Computed values

compound; space group; case; functional; remark; result
bilayer of H-WSTe (S-W-Te from the bottom) on WSe2 in AbA AcA stacking; -; site order bottom to top, uppercase = anion, coherently strained layers; r2SCAN+rVV10; not checked against measurements; "energy relative to AbA BaB stacking 73.54 meV per unit cell; interlayer spacing between the facing atomic planes 3.747 Å; electrostatic potential step (vacuum above minus below) 1422.2 mV"
amorphous InGaZnO4 (cooled at 3 K/ps); -; "In atom (bonded to 5 O; 2.86 Å from the defect) at interstitial H (charge -1; as H on metal; nearest metals Zn at 1.6 Å, Zn at 1.7 Å, Ga at 2.7 Å, In at 2.9 Å and In at 3.3 Å)"; LAK on r2SCAN geometries; "such values missed their lab check, which had only other elements; a learned potential made the glass; usually not the lowest form at this charge"; quadrupole coupling C_Q of ¹¹⁵In 301 MHz
Cu; Fm-3m; F-S pair (F on Cu's site and S on Cu's site), 108-site supercell; r2SCAN; "not checked against measurements; the two sharing one site, which wasn't tried, may be lower; only an order of magnitude, with no vibrational entropy"; "log10 of the equilibrium pairing constant (the pairs' concentration over the product of the lone atoms', all per host atom, in dilute solution at 100 °C) 6.6; log10 of the equilibrium pairing constant (the pairs' concentration over the product of the lone atoms', all per host atom, in dilute solution at 400 °C) 3.7"
scission of surface-bound CCHCC into surface-bound CHC and C2 on Ir(211); -; -; non-spin-polarized r2SCAN+rVV10//rev-vdW-DF2; "the same calculation in rev-vdW-DF2 missed its lab check; these minima needn't be the lowest"; "forward barrier from the local minimum just before the transition state 0.587 eV; reverse barrier from the local minimum just after the transition state 0.829 eV"
NCH₂CH₂N* on Al/Ni-terminated NiAl(110); -; -; r2SCAN+rVV10//rev-vdW-DF2; the same calculation in rev-vdW-DF2 missed its lab check; formation energy (against NH3(g), CH4(g) and H2(g)) 2.13 eV
the reaction SiBr2Cl2* → SiBr2Cl* + Cl* on Si-terminated TiSi(210) (axes b < c < a); -; -; optB88-vdW//rev-vdW-DF2; "the same calculation in rev-vdW-DF2 missed its lab check; only an estimate, as no saddle converged"; "activation barrier from the adsorbed reactant 0.31 eV; energy of the transition state relative to the gas-phase reactant -0.50 eV"
Ge(110) surface with H termination; -; "reaction Si2H6(g) + H* → SiH3* + SiH4(g) (exchange with a surface group; the molecule's Si atom gives one of its own H atoms to the leaving group, and takes the surface's) at a surface Ge atom, slab model with a 1.36 nm² lateral cell"; r2SCAN+rVV10; -; "length of the new Si-Ge bond in the product 2.39 Å; length of the new Si-H bond in the product 1.48 Å"
process RuS₃(g) + e⁻ → RuS₂⁺(g, rearranged) + S(g) + 2e⁻; -; -; ωB97M-V//ωB97X-D3(BJ); "not checked against measurements; unsure, as CCSD(T) disagrees; the double hybrid and the other functionals disagree; spin-contaminated"; thermochemical threshold energy at 0 K 11.02 eV
aqueous W-O scission with HF as the etching species (WO₂(OH)-OWO₂OH cluster for WO₃); -; with 3 extra explicit water molecules and 1 M etchant, route where the new group first attaches to the metal; ωB97M-V/SMD//B3LYP-D4; "this method missed its lab check; the change with temperature is unreliable; the metal has fewer neighbors than in many solids, so may react far more easily than its film; the metal may hold too few waters; ωB97M-V's barriers on metals are below measured ones; forms with a further bridge, which can be much lower, were left out"; "Gibbs energy barrier at 80 °C (largest rise from the reactants or any minimum reached first) 47.0 kJ/mol; log10 of the Eyring rate per bond in s⁻¹ (80 °C, 1 mol/L of etchant) 5.9"
reaction Ru(C6H6)(chd)* → Ru(cyclo[CH2CHCHCHCHCH])(C6H6)* + H* on Ru(0001) precovered with 7.5 NH per nm²; -; 1.59 nm² cell, chd: 1,3-cyclohexadiene; r2SCAN+rVV10//rev-vdW-DF2; "the same calculation in rev-vdW-DF2 missed its lab check on clean surfaces' barriers; any barrier to entering the layer is left out"; energy of the transition state relative to the gas-phase reactant -0.24 eV
isolated neutral Se–Rb diatomic system; -; zero of energy at infinitely separated atoms, lowest electronic state obtained; scalar-relativistic Hartree-Fock; not checked against measurements; "interaction energy (0.7 Å apart) 635.2 eV; interaction energy (0.8 Å apart) 388.3 eV; interaction energy (0.9 Å apart) 252.1 eV; interaction energy (1 Å apart) 169.6 eV; interaction energy (1.1 Å apart) 115.3 eV; interaction energy (1.2 Å apart) 78.63 eV"
N(Si)2 dangling-bond defect near the Si(001)/Si₃N₄ interface; -; 0.1 Å into the Si from interface 2, total charge +1, reaction: N-H → bare N + H in a nearby bond; r2SCAN; "one path at one site in one model; the products have a lower arrangement; a carrier stays in the bands, so the reacting atoms have another charge; only H's modes are counted; not checked against measurements"; "zero-point correction to the forward barrier (with hydrogen) -0.147 eV; zero-point correction to the forward barrier (with deuterium) -0.104 eV; zero-point correction to the reverse barrier (with hydrogen) -0.038 eV; zero-point correction to the reverse barrier (with deuterium) -0.027 eV; zero-point correction to the reaction energy (with hydrogen) -0.109 eV; zero-point correction to the reaction energy (with deuterium) -0.077 eV"
monoclinic HfO2; P21/c; W on Hf's site, net spin 1 μB at charge +1 and 2 μB at charge 0; DD-r2SCAN; such values missed their lab check; "relaxation energy (charge +1, from the geometry of charge 0) 1.00 eV; Huang Rhys factor (charge +1, from the geometry of charge 0) 19; effective phonon energy (charge +1, along the +1/0 configuration coordinate) 46 meV; relaxation energy (charge 0, from the geometry of charge +1) 1.04 eV; Huang Rhys factor (charge 0, from the geometry of charge +1) 21; effective phonon energy (charge 0, along the +1/0 configuration coordinate) 44 meV"
unpassivated clean InP(110) surface; -; "reaction CBr4(g) → CBr3* + Br* (dissociative adsorption; CBr3 goes to the P atom and Br to the In atom) at two top atoms that surface each other across a trough (bare In and bare P), slab model with a 1.47 nm² lateral cell"; rev-vdW-DF2//r2SCAN+rVV10; "r2SCAN+rVV10 missed its lab check on barriers; its electronic state is in doubt"; "activation barrier (from the adsorbed state) 0.71 eV; transition-state energy (relative to the separated reactants) 0.05 eV; overall barrier (largest rise from any state to a later one) 0.71 eV"
borophosphosilicate glass (Si₂₈B₆P₄O₇₅, B:P:Si = 3:2:14); -; reaction P-O + H2O → P-OH + H-O of one molecule with one P-O bond, at one 1.57 Å bond between the attacked P (bonded to 4 O) and the leaving O (bonded to 1 P and 1 Si, bond angle 128°), selected for its low transition state; transition-state theory on r2SCAN+rVV10; "not checked against measurements; the glass is a bond-switching model; may be several orders of magnitude too high; the highest of 2 saddles; the H passes by way of another atom; a higher saddle may lie on the way; no tunnelling or back reaction"; "log10 of the rate constant in s⁻¹ (once the molecule is beside the bond, 25 °C) -8.8; log10 of the rate per bond in s⁻¹ (in equilibrium with the gas at 1 bar, 25 °C) -8.9"
formation of cyclo[CH₂CH₂CH₂CHCHCH]* and H* from cyclo[CH₂CH₂CH₂CH₂CHCH]* on the Mo(111) facet; -; -; r2SCAN+rVV10//rev-vdW-DF2; not checked against measurements; reaction energy (each species adsorbed separately) -0.30 eV
clean C54-TiSi₂(001) slab; -; "surface Si atom (bonded to 2 Si and 4 Ti, and to C of the adsorbate; level with the adsorbate-free surface's top heavy atom) beside intact adsorbed acetic acid, coverage 0.64 × 10¹⁴ cm⁻²"; r2SCAN on r2SCAN+rVV10 geometries; "the thin slab distorts; the surface is metastable, as it has a lower form"; "Bader charge of Si (ground state) 0.11 e; Bader charge of Si (with the core hole, counting its charge) -0.59 e"
(111)-oriented CoSi₂ with a bare surface ending in the atomic planes Si, Co, Si; -; C atom (bonded to O and 2 C, and to Si of the surface) of intact adsorbed hexafluoroacetylacetone (enol), coverage 0.91 × 10¹⁴ cm⁻²; RPBE ΔSCF on r2SCAN+rVV10 geometries; its lab check passed, but had no case like this; core-level C 1s binding energy (from the Fermi level, calibrated to one measured line) 285.52 eV
a-Si₃N₄ surface bearing 4.3 NH₂ groups and 4.3 NH groups per nm²; -; "reaction Mo(cht)(CO)3 → Mo(cht)(CO)2* + CO (Mo(cht)(CO)3 = tricarbonyl(cycloheptatriene)molybdenum) at a full inhibitor layer of acetylacetone (enol) (bound by Hacac + NH2* → C5H7O2* + NH3; 3.4 per nm²), 1.16 nm² periodic slab, gas held at 10 Pa"; transition-state theory on ωB97M-V//r2SCAN+rVV10; "not checked against measurements; from a constrained structure, not a true saddle; its edge-sharing tetrahedra may be unusually reactive; one patch of a glass that a learned potential made; the slab has a lower form; with estimated vibrations"; log10 of the rate constant of the reaction from the adsorbed state in s⁻¹ (250 °C) -47.2
aqueous cleavage of the Ge-Si bond of GeH-Si at a corner of a ten-atom cage cut from silicon and capped with H, as on a (111) face, with Si elsewhere (a cluster model of SiGe) by F⁻; -; 3 extra explicit H2O, [etchant] = 1 M, direct route, no adduct; B3LYP-D4/C-PCM; "this method missed its lab check; ωB97M-V's barriers for Ge and SiGe are far above those from measured etch rates"; Gibbs energy rise at 25 °C (between the two points that set ωB97M-V's barrier) 179.0 kJ/mol
amorphous Al2O3 with 7.2 F per nm²; -; ligand transfer F* + SiCl2(CH3)2 → Cl* + SiFCl(CH3)2, which hands Cl to a top Al atom (originally bonded to 2 O and 2 F), 1.11 nm² cell; transition-state theory on RPBE//r2SCAN+rVV10; "r2SCAN+rVV10 missed its lab check on barriers; one patch of a glass that a learned potential made; the barrier may be largely the molecule's release from another site; the surface is metastable, as it has a lower form"; "log10 of the rate of crossing the barrier in s⁻¹ (from the gas at 1 Torr, per free site, 150 °C) -11.1; log10 of the rate of crossing the barrier in s⁻¹ (from the gas at 1 Torr, per free site, 250 °C) -9.0; log10 of the rate of crossing the barrier in s⁻¹ (from the gas at 1 Torr, per free site, 350 °C) -7.6"
gas-phase dissociative ionization e⁻ + Si(OH)3(OMe) → Si(OH)3⁺ + OCH3 + 2 e⁻; -; -; PBE0-D3(BJ)//ωB97X-D3(BJ); not checked against measurements; thermochemical threshold energy at 0 K 11.81 eV
bare (111)-oriented rhodium surface; -; "surface Rh atom (bonded to H and 9 Rh; level with the adsorbate-free surface's top heavy atom) beside reacted Ta(NMe2)5 (split into C8H24N4Ta (on Rh) and C2H6N (on Rh)), coverage 1.01 × 10¹⁴ cm⁻²"; r2SCAN+rVV10; other products may be lower; "bond length Rh-H 1.99 Å; shortest bond length Rh-Rh 2.62 Å; longest bond length Rh-Rh 2.69 Å"
Al3Sc; Pm-3m; free-standing 0.94 nm thick (111) film, 4 atomic layers; PBEsol on rescaled r2SCAN geometries; this method missed its lab check on elements' work functions; work function 4.34 eV